Formula, Space group, Case, Method, Remark, Result
"amorphous multicomponent oxide with In, Ga and Zn cations in a mole ratio of 1:2:1", -, "O atom (bonded to 2 In, 1 Ga and 1 Zn; 2.76 Å from the defect) at an O vacancy holding two H (charge 0; as two H on metals; the missing O was bonded to 1 In, 1 Ga and 1 Zn; nearest metals Zn at 1.8 Å, Ga at 2.1 Å, In at 2.6 Å, Ga at 3.1 Å and Ga at 3.2 Å)", HSE06 on r²SCAN geometries, such values missed their lab check; a learned potential made the glass, NQCC C_Q for ¹⁷O 4.82 MHz
parallel bilayer of CdI2-type ZnBr2 on SnSe2 midway between AbC AbC and AbC BcA stacking, -, "atomic planes listed from the bottom, A/B/C for anions, layers strained to share one in-plane unit cell", rev-vdW-DF2, not checked against measurements; sensitive to the choice of valence shells, total energy relative to the AbC AbC-stacked bilayer 16.95 meV per unit cell; van der Waals gap (distance between facing atomic planes) 3.312 Å
monoclinic HfO2, P21/c, "Ca on Hf's site next to N on O's site, charge +3, on the O site with 3 Hf at 2.04 to 2.14 Å, atom: N with 3 O at 1.40 to 1.46 Å and 3 Hf at 2.61 to 2.69 Å, part of the defect", DFT (r2SCAN), -, net Bader charge on N in the ground state 0.38 e
polar orthorhombic (Pca21) HfO2 with Y on 6.25% of the cation sites and compensating vacancies on 1.56% of the O sites, -, "0% biaxially strained (001) film, disorder represented by a single Hf30Y2O63 SQS, concerted polarization flip via Pbcm as the oxygens pass between cations from one side of their plane to the other", DFT-PBEsol, the same calculation in r2SCAN+rVV10 missed its lab check; real films switch at far lower fields, "forward intrinsic coercive field (maximum-slope estimate from the switching path) 19.0 MV/cm; ideal coercive field from the steepest point of the switching energy profile, backward 18.7 MV/cm"